diamond cubic Si, F-F pair (F_{i}–F_{i}), charge 0, C2h symmetry, local vibrational mode: the highest of 2 found about its light atoms by r²SCAN (remark: further local modes may be missing) -> harmonic vibrational frequency 607 cm⁻¹, harmonic wavenumber for a supercell of 64 lattice sites with single-k-point sampling 574 cm⁻¹
α-cristobalite SiO2(101) at a coverage of 4.9 NH2 nm⁻², band of the Si-N stretch of NH2 bonded to Si (mixed with the motion of the slab's own bonds; rock of NH2 bonded to Si; 2 modes per cell) at the reacting site before the step N-H* + HfCl4 → N-HfCl3* + HCl, lateral cell size 1.6 nm² by rev-vdW-DF2 (remark: such values missed their lab check in r2SCAN+rVV10; one of several forms of this termination) -> intensity-weighted mean harmonic frequency 869 cm⁻¹